Computed values

Compound & System & Theory & Remark & Result \\
\hline
dried amorphous SiO2, with strained, exposed Si and 1.4 free OH per nm² & reaction MoCl5 → MoCl4* + Cl* at a full inhibitor layer of butanethiol (bound by BuSH → C4H9S* + H*; 0.7 per nm²), 1.45 nm² cell & optB88-vdW//r2SCAN+rVV10 & not checked against measurements; one patch of a glass that a learned potential made; the slab has a lower form & saddle-point energy relative to the isolated reactants -0.05 eV; activation energy E$_a$ referenced to the adsorbed state 0.93 eV; reaction energy from the separated reactants to the adsorbed products -1.26 eV \\
amorphous phase of HfO$_2$ & reaction Hf-O + H2O → Hf-OH + H-O of one molecule with one Hf-O bond, mean value for 3 representative bonds & PBE0-D3(BJ) on r2SCAN+rVV10 geometries & barely checked against measurements; a learned potential made the glass; probably about 0.2 eV too low, to judge by coupled cluster on molecules; the search is unsure in glasses with a metal; many such bonds gave no path; at some sites the attacked bond doesn't fully break; at some sites it includes a lasting rearrangement of the glass; at some sites a higher saddle may lie on the way & ΔE‡ (relative to the separated gas molecule and glass) 2.06 eV \\
clean (111) facet of Cu & reaction Ru(tmm)(CO)3 → Ru(tmm)(CO)2* + CO* (Ru(tmm)(CO)3 = tricarbonyl(trimethylenemethane)ruthenium) at a full inhibitor layer of 2,2,6,6-tetramethyl-3,5-heptanedione (enol) (bound by Hthd → C11H19O2* + ½ H2; 1.3 per nm²), A = 1.48 nm² per cell & rev-vdW-DF2//r2SCAN+rVV10 & not checked against measurements; the inhibitors move aside, over an unknown barrier; the top may be a constrained point on the way into the layer & saddle-point energy relative to the isolated reactants 0.41 eV; shift of the transition-state energy by the inhibitor, inhibited less uninhibited surface, each at its best site 0.47 eV \\
otherwise H-covered 4H-SiC(0001) with bilayer steps & reaction SiH2(g) + CH3* → CH2(SiH3)* (insertion in a surface bond) at a surface C atom at a step's edge, a neighbouring C bears H, 2.62 nm² cell & HSE06-D3(BJ)//r2SCAN+rVV10 & not checked against measurements; a structure isn't fully relaxed & energy of the transition state above the separated reactants 0.36 eV \\
clean TiN (100) facet & reaction [C2H5S]* + Ru(tmm)(CO)3 → [C2H5S]Ru(tmm)(CO)2* + CO (Ru(tmm)(CO)3 = tricarbonyl(trimethylenemethane)ruthenium) at a full inhibitor layer of ethanethiol (bound by EtSH → C2H5S* + ½ H2; 5.0 per nm²), less one molecule per cell,, A = 1.78 nm² per cell & optB88-vdW//r2SCAN+rVV10 & not checked against measurements; an unconfirmed saddle & saddle-point energy relative to the isolated reactants 0.50 eV; activation energy E$_a$ referenced to the adsorbed state 1.66 eV \\
amorphous Al$_2$O$_3$ film surface with an areal OH density of 7.2/nm² & reaction O-[C3H9Si]* + AlMe3 → O-AlMe2* + [C3H9Si]Me (AlMe3 = trimethylaluminium) at a full inhibitor layer of (dimethylamino)trimethylsilane (bound by SiMe3(NMe2) + H* → SiC3H9* + C2H7N; 2.7 per nm²), A = 1.11 nm² per cell & optB88-vdW//r2SCAN+rVV10 & not checked against measurements; one patch of a glass that a learned potential made; the slab has a lower form & saddle-point energy relative to the isolated reactants 0.49 eV; activation energy E$_a$ referenced to the adsorbed state 1.38 eV; reaction energy from the separated reactants to the adsorbed products -0.71 eV; reaction energy from the separated reactants to the separated products 0.07 eV \\
bare Mo(110) & reaction MoCp2H2 → MoH(C5H5)2* + H* (MoCp2H2 = bis(cyclopentadienyl)dihydridomolybdenum) at a full inhibitor layer of butanethiol (bound by BuSH → C4H9S* + ½ H2; 5.9 per nm²), less one molecule per cell,, 1.54 nm² cell & r2SCAN+rVV10 & not checked against measurements; from a constrained structure, not a true saddle; the inhibitors move aside, over an unknown barrier; the top may be a constrained point on the way into the layer & saddle-point energy relative to the isolated reactants 0.65 eV; shift of the transition-state energy by the inhibitor, inhibited less uninhibited surface, each at its best site 3.93 eV \\
amorphous Ta2O5 with 4.7 OH per nm² & reaction O-H* + Ru(EtCp)2 → O-Ru(EtCp)* + EtCpH (Ru(EtCp)2 = bis(ethylcyclopentadienyl)ruthenium) at a full inhibitor layer of bis(dimethylamino)dimethylsilane (bound by SiMe2(NMe2)2 + H* → SiC4H12N* + C2H7N; 3.1 per nm²), 1.27 nm² cell & optB88-vdW//r2SCAN+rVV10 & not checked against measurements; from a constrained structure, not a true saddle; one patch of a glass that a learned potential made; the slab has a lower form & saddle-point energy relative to the isolated reactants 5.58 eV; activation energy E$_a$ referenced to the adsorbed state 6.39 eV; shift of the transition-state energy by the inhibitor, inhibited less uninhibited surface, each at its best site 5.74 eV \\
amorphous phase of Hf$_2$Si$_2$O$_5$N$_2$ & reaction Hf-N + NH3 → Hf-NH2 + H-N of one molecule with one Hf-N bond, lowest among the bonds of this kind examined & r2SCAN+rVV10 & barely checked against measurements; a learned potential made the glass; probably about 0.2 eV too low, to judge by coupled cluster on molecules; the search is unsure in glasses with a metal; the attacked bond doesn't fully break; a higher saddle may lie on the way & ΔE‡ (relative to the separated gas molecule and glass) -0.31 eV \\
non-crystalline Si$_3$N$_4$ with 4.3 surface NH$_2$ and 4.3 surface NH per square nanometer & reaction [C2H3O2]* + Mo(C6H6)2 → [C2H3O2]Mo(C6H6)* + C6H6 at a full inhibitor layer of acetic acid (bound by AcOH + NH2* → C2H3O2* + NH3; 4.3 per nm²), A = 1.16 nm² per cell & rev-vdW-DF2//r2SCAN+rVV10 & not checked against measurements; a structure isn't fully relaxed; from a constrained structure, not a true saddle; its edge-sharing tetrahedra may be unusually reactive; one patch of a glass that a learned potential made; the slab has a lower form; the true top may be higher & saddle-point energy relative to the isolated reactants 0.13 eV \\
clean Si(001)-(2×1) with one subsurface Ga atom just below the reaction site & reaction AsH3(g) → AsH2* + H* (dissociative adsorption) at the two atoms of one dimer (bare Si and bare Si), A = 2.36 nm² per surface cell & rev-vdW-DF2//r2SCAN+rVV10 & r2SCAN+rVV10 missed its lab check on barriers & energy of the transition state above the separated reactants -0.26 eV; activation energy of the reverse reaction 1.94 eV \\
SiOₓ (amorphous, x = 1.5, cell formula Si$_{44}$O$_{66}$) & reaction Si-O + HF → Si-F + H-O of one molecule with one Si-O bond, lowest among the bonds of this kind examined & rev-vdW-DF2 on r2SCAN+rVV10 geometries & barely checked against measurements; the glass is a bond-switching model; probably about 0.2 eV too low, to judge by coupled cluster on molecules & ΔE‡ (relative to the separated gas molecule and glass) 0.27 eV \\
amorphous phase of Zn$_2$SiO$_4$ & reaction Zn-O + H2O → Zn-OH + H-O of one molecule with one Zn-O bond, for one 1.96 Å bond chosen as representative, with 4 O around the Zn under attack and 1 Si plus 2 Zn around the leaving O, at 113° and 121° to the bond & r2SCAN+rVV10 & barely checked against measurements; a learned potential made the glass; other bonds change too; probably about 0.2 eV too low, to judge by coupled cluster on molecules; the search is unsure in glasses with a metal & ΔE‡ (relative to the separated gas molecule and glass) 0.69 eV; activation energy relative to the molecule's lowest-energy state next to the bond 1.10 eV \\
clean (110) facet of W & reaction Mo(NMe2)4 → Mo(NMe2)3* + NMe2* (Mo(NMe2)4 = tetrakis(dimethylamido)molybdenum) at a full inhibitor layer of aniline (bound by aniline → C6H6N* + ½ H2; 2.0 per nm²), A = 1.48 nm² per cell & r2SCAN+rVV10 & not checked against measurements; its electronic state is in doubt & saddle-point energy relative to the isolated reactants 0.91 eV; activation energy E$_a$ referenced to the adsorbed state 1.86 eV; shift of the transition-state energy by the inhibitor, inhibited less uninhibited surface, each at its best site 5.72 eV \\
clean (0001) facet of Ru & reaction HfCp(OMe)3 → C8H13HfO3* + H* (by C-H scission; HfCp(OMe)3 = (cyclopentadienyl)trimethoxohafnium) at a full inhibitor layer of butanethiol (bound by BuSH → C4H9S* + ½ H2; 5.7 per nm²), less one molecule per cell,, A = 1.57 nm² per cell & rev-vdW-DF2//r2SCAN+rVV10 & not checked against measurements; an unconfirmed saddle & saddle-point energy relative to the isolated reactants 1.03 eV; activation energy E$_a$ referenced to the adsorbed state 1.58 eV; shift of the transition-state energy by the inhibitor, inhibited less uninhibited surface, each at its best site 2.87 eV \\
amorphous WO3 with 4.1 OH per nm² (a model of tungsten's native oxide) & reaction O-H* + Ru(tmm)(CO)3 → O-Ru(CO)3(tmm·H)* (Ru(tmm)(CO)3 = tricarbonyl(trimethylenemethane)ruthenium) at a full inhibitor layer of butylphosphonic acid (bound by BuPO3H2 + OH* → PC4H10O3* + H2O; 1.4 per nm²), less one molecule per cell,, 1.46 nm² cell & rev-vdW-DF2//r2SCAN+rVV10 & not checked against measurements; from a constrained structure, not a true saddle; one patch of a glass that a learned potential made & saddle-point energy relative to the isolated reactants 0.13 eV; activation energy E$_a$ referenced to the adsorbed state 0.76 eV; shift of the transition-state energy by the inhibitor, inhibited less uninhibited surface, each at its best site -0.22 eV \\